DFT results

| compound | case | theory | remark | average Bader charge per cation in cation layer 1 from each surface, both sides averaged [e] | average Bader charge per cation in cation layer 2 from each surface, both sides averaged [e] |
|---|---|---|---|---|---|
| a free-standing (111) film of 4 cation layers cut from brookite (Pbca) TiO2 | indexed on a 9.2 × 5.4 × 5.1 Å cell, with 4 H2O taken up on each face per 74 Å² cell | r2SCAN+rVV10 | not checked against measurements | 2.34 | 2.35 |